First-principles data

revTPSS run on Ti2GaN MAX phase finished: volume per atom = 12.8 Å3/atom